First-principles data

Ba6SiGeO2 (I-42m) (+1.5% uniaxial strain along [110]) was studied in HSE, where its calculated E_gap equals 0.3 eV.